First-principles data

compound  symmetry  method  result
CGa2Hf2  R-3m  PET-MAD-S 1.6 (machine-learned potential)  VRH shear modulus G 59.47 GPa; E_VRH 151.6 GPa; elastic stiffness constant C11 225.8 GPa; elastic stiffness constant C12 42.99 GPa; elastic stiffness constant C13 41.88 GPa; elastic stiffness constant C33 313.6 GPa
Mn5Ru  Amm2  MACE-MPA-0 (machine-learned potential)  compression modulus 173 GPa